First-principles data

pristine palladium (111) substrate, Br atom (bonded to 3 Pd of the surface) of reacted HBr (split into Br (on Pd) and H (on Pd)), coverage 0.95 × 10¹⁴ cm⁻²
functional: RPBE ΔSCF on r2SCAN+rVV10 geometries
remark: not checked against measurements; other products may be lower
Br 3d5/2 binding energy shift relative to Br bonded to H in gas-phase HBr (work function of the adsorbate-free surface added): -3.59 eV

wurtzite AlN (space group P63mc), Zr on Al's site next to interstitial H, charge -1, spin 1/2, about Cs symmetry, nucleus: H with 2 Al at 1.77 to 1.78 Å and 1 Zr at 1.85 Å, part of the defect, 1.85 Å from the atom with the most spin
functional: r2SCAN on HSE06 geometries
¹H Fermi contact coupling: -15.5 MHz
¹H anisotropic hyperfine constant b (A∥ = a + 2b): -5.51 MHz
N↑ − N↓ in the atom's Voronoi cell: 0.066 electrons

low quartz (SiO$_{2}$), Zr at the Si position paired with S at the O position, charge +1, spin 1/2, about C1 symmetry, nucleus: Zr with 5 O at 1.90 to 2.57 Å and 1 S at 2.75 Å, part of the defect, 2.75 Å from the atom with the most spin
functional: r2SCAN on HSE06 geometries
remark: the isotropic part is numerically unsure by about 3 MHz; the isotropic part lacks core polarization; in a test radical the isotropic part was over 25% off the all-electron value
a$_{iso}$(⁹¹Zr): 12.0 MHz

hydrogenated amorphous silicon carbide (SiC:H) with 42% H (modelled as Si40C44H60), one Xe atom, at one cell's bottleneck, in a ring of 9 Si and 9 C atoms, centred 1.31 Å from the nearest atom of the undisturbed glass, closest contact Xe to H 2.27 Å
functional: r2SCAN+rVV10
remark: the glass is a bond-switching model
hopping distance for the barrier crossing: 4.8 Å
largest net host-atom displacement for the hop across the barrier: 2.9 Å
activation energy for that single hop out of the shallower well (coarser computational settings): 2.14 eV
saddle-point energy of that single hop relative to its lower-energy endpoint (lower-precision settings): 2.77 eV

HfO2 on Si(001), Si atom (bonded to 1 H at 1.51 Å, 1 O at 1.67 Å and 2 Si at 2.34 to 2.37 Å; bonded to the added H; 0.5 Å into the Si from the interface) at an O vacancy with added 2 H (charge 0; at the interface) in a stack
functional: PBEsol ΔSCF on HSE06 geometries
remark: atoms' shifts narrowly missed their lab check; one small model of the interface; the frozen core made Si's shifts 12% too large in test molecules
Si 2p CLS vs. the same atom with the defect absent: -0.59 eV
Si 2p core-level shift in the initial-state approximation, with respect to the same atom in the absence of the defect: -0.43 eV
screening part of the defect-induced Si 2p core-level shift (same atom, with vs. without the defect): -0.16 eV

zinc oxide ZnO, interstitial N atom, charge state +1, 2 unpaired electrons, free-carrier scattering neglected, defect concentration 1 × 10²⁰ cm⁻³, directionally averaged
functional: HSE06 (partly with r2SCAN force constants) + T-matrix and Boltzmann transport
remark: the same calculation in r2SCAN missed its lab check on dopants that give free carriers; the defect's scattering is probably a little low; leaves out scattering by the defect's spin or reorientation; from a small supercell, whose images affect the defect strongly
κ$_{L}$ at 200 K: 62.8 W/m·K
κ$_{L}$ at 400 K: 29.6 W/m·K
κ$_{L}$ at 600 K: 18.9 W/m·K

β-PbF$_{2}$(111) surface, reaction Pb* + 2 F* + 2 Ga(NMe2)3(g) → Pb vacancy + Pb(NMe2)2(g) + 2 GaF(NMe2)2(g) at a top Pb atom (originally bonded to 7 F), simulation cell with a 1.35 nm² cross-section parallel to the surface
functional: ωB97M-V//r2SCAN+rVV10
remark: r2SCAN+rVV10 missed its lab check on which materials etch; may include a rearrangement of the surface; the vacancy's form may be peculiar to r2SCAN+rVV10
energy of the overall reaction per atom removed: 3.29 eV

P42/nmc tetragonal Hf$_{0.5}$Zr$_{0.5}$O$_{2}$ containing 6.25% zinc and 6.25% tungsten on the metal sites, zero external stress, random alloy modelled by one Hf$_{14}$Zr$_{14}$Zn$_{2}$W$_{2}$O$_{64}$ SQS
functional: r2SCAN+rVV10
remark: this method missed its lab check; the tetragonal cell is distorted, and is tetragonal only on average; the cell is held, and may deform if free; linear only in small fields; functionals disagree widely
average clamped static dielectric constant: 60.6
smallest principal component of the clamped static dielectric tensor: 19.3
intermediate principal value of the clamped static dielectric tensor: 62.1
largest principal static dielectric constant at fixed strain: 100.5

cubic Sc$_{2}$O$_{3}$ (space group Ia$\bar{3}$), interstitial Ti atom
functional: r2SCAN with HSE06 band edges
remark: a lower state may be missing; an unsure finite-size correction; such peaks were too low in GaN
photoluminescence peak energy for radiative recombination of a valence-band hole with the defect in charge state +2: 1.88 eV

reaction Mo(C6H6)2(g) + 2 SiH3N(CH3)2(g) → MoSi2(s) + C6H6(g) + 2 CH3NCH2(g) + 3 C2H2(g) + 4 H2(g)
functional: ωB97M(2) with measured sublimation enthalpies and rev-vdW-DF2's formation energy of the solid
remark: the same calculation in ωB97M-V missed its lab check
reaction enthalpy at 298 K: 6.19 eV

Ge, Ag at a substitutional site, lowest-energy structure taken separately for each charge
functional: HSE06 hybrid DFT
remark: the spin is unsure; a charge isn't stable at this strain
defect level E(+1/0) − E$_{v}$, hydrostatic strain with ΔV/V₀ = -1.5%: -0.015 eV
defect level E(+1/0) − E$_{v}$, hydrostatic strain with ΔV/V₀ = +1.5%: -0.031 eV
ε(+1/0) − E$_{VBM}$ at -2% (001) biaxial strain, lowest-energy orientation: 0.212 eV
ε(+1/0) − E$_{VBM}$ at +2% (001) biaxial strain, lowest-energy orientation: -0.076 eV
thermodynamic transition level (+1/0) relative to the valence band maximum, uniaxial stress along [110] giving -1% strain, energetically preferred orientation: -0.015 eV
thermodynamic transition level (+1/0) relative to the valence band maximum, uniaxial stress along [110] giving +1% strain, energetically preferred orientation: -0.015 eV

Al$_{0.25}$Ga$_{0.75}$N/GaN(0001) with the Al$_{0.25}$Ga$_{0.75}$N coherently strained to the substrate, N atom (bonded to 4 Ga at 1.91 to 1.97 Å; 2.6 Å from the defect's centre; 1.6 Å into the GaN from the interface at the Ga face (0001) of GaN) at an N vacancy with added F (charge 0; 2.2 Å into the GaN from the interface at the Ga face (0001) of GaN) in a stack
functional: r2SCAN ΔSCF on HSE06 geometries
remark: atoms' shifts narrowly missed their lab check; one small model of the interface; the alloy is an ordered stand-in
N 1s XPS chemical shift relative to the average binding energy inside defect-free GaN: 0.05 eV